Simulation summary

amorphous Ga-Zn-O with Ga:Zn = 1:1, Zn atom (bonded to 4 O and 1 H; to 5 O without the defect; 1.89 Å from the defect) at an O vacancy with one H 2.2 Å away (charge -1; as H on metal; the missing O was bonded to 1 Ga and 3 Zn; the metals nearest to the vacant site are Zn at 1.5 Å, Zn at 1.9 Å, Zn at 2.1 Å, Ga at 2.3 Å and Ga at 3.4 Å)
functional: LAK on r²SCAN geometries
remark: such values missed their lab check; a learned potential made the glass; the structure isn't a minimum in HSE06; metals trap two of the electrons; the sign means little, as η is near 1
zinc-67 quadrupolar coupling C_Q: -15.5 MHz

amorphous Ga-Zn oxide (Ga:Zn = 2:1), Zn atom (bonded to 4 O; 3.99 Å from the defect) at interstitial H (charge +1; as a hydroxyl; nearest metals Ga at 2.3 Å, Zn at 2.4 Å, Ga at 2.5 Å, Ga at 2.5 Å and Zn at 2.6 Å)
functional: r²SCAN
remark: such values missed their lab check; a learned potential made the glass
zinc-67 quadrupolar coupling C_Q: -24.6 MHz
η (EFG): 0.89

non-crystalline In–Ga–Zn oxide with [In]:[Ga]:[Zn] = 1:2:1, Zn atom (neighbours O at 1.99, 1.99, 2.01 and 2.08 Å; nearest metal Ga at 2.80 Å; 2.92 Å from the defect) at interstitial H (charge +1; as a hydroxyl; nearest metals Ga at 2.5 Å, Ga at 2.5 Å, Zn at 2.9 Å, In at 3.0 Å and In at 4.0 Å)
functional: r²SCAN
remark: such values missed their lab check; a learned potential made the glass; includes a lasting rearrangement of the glass; the sign means little, as η is near 1
zinc-67 quadrupolar coupling C_Q: -19.4 MHz
η (EFG): 0.95

amorphous In-Zn-O with In:Zn = 1:5, Zn atom (bonded to 4 O; 2.97 Å from the defect) at interstitial H (charge +1; as a hydroxyl; nearest metals Zn at 2.3 Å, Zn at 2.4 Å, Zn at 2.8 Å, Zn at 2.8 Å and Zn at 2.8 Å)
functional: LAK on r²SCAN geometries
remark: such values missed their lab check; a learned potential made the glass
zinc-67 quadrupolar coupling C_Q: 12.5 MHz